{"formula": "RbY(SeO₃)Cl₂", "sg": "P-1", "xc": "r2SCAN shifted to the HSE06 gap", "direct optical absorption onset E_onset at 1 μm⁻¹ [eV]": 6.03, "computed absorption onset relative to the band gap [eV]": 0.09, "direct optical absorption onset E_onset at 10 μm⁻¹ [eV]": 6.47, "direct contribution to the absorption coefficient at 589 nm [per μm]": 0.00, "ideal solar cell efficiency η (thickness L = 0.5 μm, direct absorption) [%]": 0.0}
{"formula": "C22H16N2", "sg": "P-1", "xc": "DFT-r2SCAN", "electronic band gap at the r2SCAN level without SOC [eV]": 2.39}
{"formula": "Ca₂AcRuO₆", "sg": "Pc", "xc": "DFT-r2SCAN", "maximum spin moment within an atomic sphere [μB]": 1.59, "energy of the lowest competing magnetic order relative to the lowest altermagnetic order [meV per magnetic atom]": -1.3}
{"formula": "Rb₃ScSi₂O₇", "sg": "P6₃/mmc", "xc": "DFT-r2SCAN", "electron density-of-states effective mass [mₑ]": 0.64, "CB effective density of states at room temperature [cm^-3]": 1.3e+19, "energy separation to the next conduction band [eV]": 0.38, "hole mass [mₑ]": 2.2, "hole density-of-states effective mass [mₑ]": 3.8, "effective DOS N_v (T = 300 K) [cm^-3]": 1.9e+20}